Simulation summary

1. TbMn2Si2 in No. 139: DFT-PBE (remark: 4f moments left out) largest local moment 1.90 Bohr magnetons, μ_0M_s 0.00 T, absolute value of the spin polarization at E_F 0.0 %, lowest energy among non-FM spin configurations, referenced to FM -14 meV per magnetic atom [measured: ordered moment = 9 μB (for Tb), saturation moment per atom = 1.12 μB (ThCr2Si2 type, powder, 4.2 K, at 20 kOe, Faraday method)]
2. ZrF3 in Pm-3m: DFT-PBE largest local moment 0.46 Bohr magnetons, μ_0M_s 0.15 T, absolute value of the spin polarization at E_F 100 %, lowest energy among non-FM spin configurations, referenced to FM 15 meV per magnetic atom